First-principles data

Formula & Symmetry & Method & Remark & Result \\
\hline
CaCu & #63 & r2SCAN & without LO-TO splitting & highest Γ-point phonon frequency 202 cm^-1 \\
RbCsPb$_{2}$As$_{2}$ & #12 & HSE06 & without LO-TO splitting & highest Γ-point phonon frequency 181 cm^-1 \\
Hf$_{4}$BN & #65 & HISS+SOC & - & calculated E$_{gap}$ 0.00 eV \\
Mg$_{2}$CdHgS$_{2}$Se$_{2}$ & #25 & PBEsol & doubtful & total (electronic + ionic) dielectric constant 10.4 \\
Na2SnZrS4 & P2/m & r2SCAN & - & mean atomic volume 22.0 Å^3/atom \\
LiYSTe & P3m1 & HISS & - & calculated E$_{g}$^dir 3.773 eV; direction-averaged hole mass m$_{h}$ (harmonic mean) 0.390 m_e; G$_{Hill}$ 18.77 GPa; VRH-averaged elastic modulus E 49.09 GPa; single-crystal elastic constant C11 88.25 GPa; single-crystal elastic constant C12 28.35 GPa \\
Ba4SrN2S2 & C2/m & r2SCAN & - & average bond length from Ba to its 3 closest atoms 2.855 Å \\
In$_{6}$AsP$_{2}$Sb$_{3}$ & #12 & PBEsol & - & density of electronic states g(E) within roughly 0.4 eV on either side of the Fermi level 0.460 states/eV per atom; highest Gamma-point phonon wavenumber of the calculated cell 232.4 cm^-1; formation energy referenced to the R$\bar{3}$m phases of In$_{2}$AsSb and In$_{2}$PSb 1.025 meV atom⁻¹ \\